According to r2SCAN+rVV10, the band of the bend of CH bonded to two C and Hf (mixed with the C-C stretch of CH bonded to two C and Hf; the 4th highest in wavenumber of 6 such; 4 modes per cell) at the reacting site after the step O-H* + HfCp2Cl2 → O-Hf(C5H5)2Cl* + HCl on Q³ α-cristobalite SiO₂(101) surface (4.9 SiOH nm⁻²) (in-plane cell area of 1.6 nm²) (remark: the product may have lower forms) has a fraction of the band's vibrational character from the assigned motion of 58 %.